First-principles data

| Crystal | Space group | Theory | Result |
|---|---|---|---|
| AgF5Ti | Immm | DFT-r2SCAN | electron mass (along a) 1.9 m_e; electron mass (along b) 2.3 m_e |
| Br6CuRbSc | P1 | r2SCAN+rVV10 | electron density of states mass 13 m_e; effective density of conduction states at 300 K 1.2e+21 per cm³; distance to the next conduction band of its spin 2.28 eV; hole mass 7.4 m_e; hole density of states mass 6.6 m_e; effective density of valence states at 300 K 4.2e+20 per cm³ |
| C16H26Co2O4P2 | P-1 | r2SCAN+rVV10 | electrons per atom (filled shells, Co 3d) 7.8; band centre from the valence band top (filled shells, Co 3d) -1.93 eV; electrons per atom (filled shells, H 1s) 0.6; band centre from the valence band top (filled shells, H 1s) -6.00 eV; electrons per atom (filled shells, C 2p) 3.0; band centre from the valence band top (filled shells, C 2p) -5.61 eV |
| GaNaO5Te | C2/c | DFT-r2SCAN | quadrupole coupling size (Ga) 10.8 MHz; highest NQR line (Ga) 5.74 MHz; field gradient Vzz (Te) 11.7 ×10²¹ V/m²; field gradient's asymmetry (Te) 0.34 |
| La14InSn | P4/mmm | DFT-r2SCAN | energy of formation -0.22 eV/atom |
| CaMgP2Se6 | R3 | r2SCAN+rVV10 | nearest neighbours (P–Se) 2.20 Å; nearest neighbours (Mg–Se) 2.74 Å; nearest neighbours (Ca–Se) 2.95 Å |
| Ca2PdZn3Ga4 | P-4m2 | DFT-r2SCAN | interband ε2 (3 eV) 11; interband ε2 (5 eV) 5.9 |
| Al4AuCa2Pt | Amm2 | DFT-r2SCAN | energy of formation -0.78 eV/atom |